DFT results

When Al4MnTe8Zn (No. 5) (+0.5% isotropic strain within the (001) plane) is calculated with GGA-PBEsol, the maximum distance from Mn to its first-shell neighbors is 2.677 angstrom and the εzz (z normal to the (001) plane) is -0.446 %.
We ran EAM (force field) on AgCu2Ni (No. 8) and found that its G_VRH is 18.98 GPa, its VRH Young's modulus is 53.91 GPa, its VRH Poisson's ratio is 0.420, its longitudinal sound velocity vl (polycrystalline) is 3.886 km/s, its speed of sound (shear waves, polycrystal) is 1.441 km/s and its Debye temperature from elastic constants is 205.4 K.
When Cu2FP (No. 115) is calculated with SevenNet-0 (machine-learned potential), the ΔHf is -0.52 eV/atom.
When HfO8Zr3 (No. 47) is calculated with GLLB-SC, the calculated direct band gap is 6.343 eV.
When N2NbTa (No. 189) is calculated with SevenNet-0 (machine-learned potential) (remark: without LO-TO splitting), the maximum zone-center phonon frequency (no LO-TO splitting) is 603 cm-1.
Experiment gives BaO3Ti (tetragonal, P4mm) a smallest direct gap of 3.05 eV (single crystal, 298 K, from k^2 extrapolation, optical absorption edge). We ran r²SCAN on rhombohedral BaO3Ti (No. 160) and found that its calculated direct band gap is 3.542 eV.
When Ge5Sn4Zr (No. 160) is calculated with MACE-MPA-0 (machine-learned potential), the ΔHf is 0.14 eV/atom.
In the lab, BiTe (Fm-3m) shows a = 6.47 Å (halite, 298 K). In the lab, BiTe (tsumoite, P-3m1) shows a density of 8.16 g/cm³ (measured specific gravity). When BiTe (Fm-3m) is calculated with GGA-PBEsol, the volumetric mass density is 8.552 g cm⁻³, the average nearest-neighbor distance is 3.197 angstrom, the a is 6.394 angstrom and the mean Bi-site bond distance (CN = 6) is 3.197 angstrom.
We ran GGA-PBEsol on CsF6NaRbSc (No. 131) and found that its energy difference ΔE with respect to the F-43m ordered configuration is -0.956 meV atom⁻¹.
When an ultrathin sheet of Ba3O4Sn (uniaxial strain of +1% parallel to the shortest primitive vector) is calculated with GGA-PBEsol (remark: doubtful), the a is 4.725 angstrom.
When Ge2STe (No. 8) (-1% isotropic strain within the (001) plane) is calculated with PBE0, the calculated band gap is 1.39 eV.
We ran TPSS on an ultrathin sheet of Br2LuN2Nb (remark: doubtful) and found that its conduction band minimum below the vacuum level is 5.86 eV.